r2SCAN gives a (121)-oriented surface of orthorhombic perovskite SrRhO₃ an electron work function of 5.19 eV.